Simulation summary

compound & symmetry & functional & remark & E_f [eV per atom] \\
\hline
La₅Ir₂Zn₅ & C2/m & r²SCAN & - & -0.48 \\
BaSrSO & I-4m2 & LDA & - & -2.48 \\
LaCuNiGe₂ & P4/nmm & HSE & doubtful: it includes the strain energy of another functional's geometry & -0.70 \\
LaCuIn₃ & I4mm & PET-OMAD-S (machine-learned potential) & - & -0.37 \\